Simulation summary

[DFT (r2SCAN)] gallium monoarsenide, Mg at the Ga position next to a H interstitial defect (Mg_Ga–H_i), Cs geometry, charge q = 0 (remark: the cell may be too small): length of the H–As bond at the defect center in a supercell of 64 lattice sites with single-k-point sampling = 1.526 Å, length of the Mg–H bond at the defect center in a supercell of 64 lattice sites with single-k-point sampling = 1.910 Å, total magnetic moment (spin contribution) = 0 μB
[RPBE at r2SCAN's lattice] cubic BAs in F-43m, As on B's site next to interstitial H, charge -1, C3v symmetry: length of the H–As bond at the defect center in a supercell of 64 lattice sites with single-k-point sampling = 1.621 Å